Calculated properties

When Li2PbSnTe4 (space group I-4) is calculated with DFT (PBEsol) (remark: doubtful: the gap is so narrow that the bands may be inverted), the electron effective mass is 0.48 m_e.
When ordered ScGa0.5Al0.5O3 (space group P-6m2) (-0.75% axial strain in the [1-100] direction) is calculated with SCAN, the electron effective mass is 0.58 m_e.
When Ti2Si3C5 (space group P3m1) (+0.5% axial strain in the [0001] direction) is calculated with DFT (PBEsol) (remark: doubtful), the electron effective mass is 0.93 m_e.
When ZnVAsO6 (space group Cm) is calculated with vdW-DF, the electron effective mass is 2.77 m_e.
We ran DFT (PBE) on GeTiO4 (space group P-421m) (+1.6% biaxial strain in the (001) plane, other dimensions held) and found that its electron effective mass is 1.50 m_e.
We ran GLLB-SC on rock-salt SrO (space group Fm-3m) and found that its electron effective mass is 0.58 m_e. Measurements on it find an electron mass of 0.77 m_e (polaron, Hall mobility).
We ran DFT (PBE) on Si6GeC5 (space group P31m) (-3% uniaxial strain along [11-20]) and found that its electron effective mass is 0.32 m_e.
We ran optB88-vdW on a 2D sheet of ordered Hf0.5Zr0.5S2 (uniaxially strained in-plane by +1%, normal to a shortest lattice vector) (remark: doubtful) and found that its electron effective mass is 0.42 m_e.
When ordered Cd0.25Zn0.75S0.75Se0.25 (space group R3m) is calculated with PBEsol+D3(BJ), the electron effective mass is 0.14 m_e.
We ran PBE+D3(BJ) on ordered WSe1.5Te0.5 (space group Imm2) (remark: doubtful) and found that its electron effective mass is 0.47 m_e.
When AgGaSiO4 (space group I212121) (3 GPa) is calculated with DFT (PBEsol), the electron effective mass is 0.36 m_e.
We ran DFT (PBEsol) on KScZr2O6 (space group Amm2) (keeping the KScTi2O6 lattice) (remark: doubtful) and found that its electron effective mass is 1.55 m_e.
We ran DFT (PBEsol) on La2ScAlO6 (space group P4/mmm) and found that its electron effective mass is 0.56 m_e.
We ran GLLB-SC on BiAlO3 (space group R3m) (-3% biaxial strain in the (0001) plane) and found that its electron effective mass is 0.35 m_e.
We ran DFT (PBE) on marcasite iron(II) disulfide (-0.8% axial strain in the [001] direction) and found that its electron effective mass is 1.48 m_e.
We ran DFT-LDA on arsenopyrite iron sulfarsenide ((100) plane strained biaxially by -1%) and found that its electron effective mass is 2.51 m_e.
We ran vdW-DF-cx on Zn2SnGeO6 (space group R3) and found that its electron effective mass is 0.20 m_e.
When silver orthophosphate (space group C2/c) (+2% biaxial strain in (010), no Poisson relaxation) is calculated with DFT-LDA, the electron effective mass is 0.57 m_e.
When CsAu (space group Pm-3m) (-2.25% uniaxial strain along [111], other dimensions held) is calculated with DFT (PBEsol), the electron effective mass is 0.18 m_e.
We ran DFT (PBEsol) on ordered LiGa0.5Al0.5O2 (space group C2/m) and found that its electron effective mass is 0.47 m_e.
We ran DFT (PBE) on Cs3FBr2 (space group P-6m2) and found that its electron effective mass is 0.42 m_e.
We ran DFT (PBEsol) on ordered Hf0.5Zr0.5O2 (space group I41/a) and found that its electron effective mass is 0.82 m_e.
We ran r2SCAN meta-GGA on GeSiO3 (space group Amm2) and found that its electron effective mass is 0.57 m_e.
We ran WC on rhombohedral aluminium carbide (space group R-3m) and found that its electron effective mass is 0.34 m_e.
We ran r2SCAN meta-GGA on scandium mononitride (space group F-43m) (keeping the GaN lattice) and found that its electron effective mass is 0.82 m_e.
When GaAlS3 (space group R-3) is calculated with PBE+D3(BJ), the electron effective mass is 0.13 m_e.
When glaserite K1.5Na0.5SO4 (5 GPa) is calculated with DFT (PBE), the electron effective mass is 0.52 m_e.
We ran PBE+D3(BJ) on ordered WS1.25Se0.75 (space group P3m1) ((0001) plane strained biaxially by -2%) and found that its electron effective mass is 0.47 m_e.
We ran r2SCAN meta-GGA on Cd4CCl4 (space group I4/mmm) and found that its electron effective mass is 0.16 m_e.
We ran DFT (PBE) on Pb2ZrSnO6 (space group P4/mmm) and found that its electron effective mass is 0.30 m_e.
We ran DFT (PBEsol) on Sc2HfO5 (space group Cmc21) (-1.2% uniaxial strain along [100]) and found that its electron effective mass is 1.71 m_e.
We ran DFT (PBEsol) on YScGa4N6 (space group Cm) ((100) plane strained biaxially by -1.6%) and found that its electron effective mass is 0.66 m_e.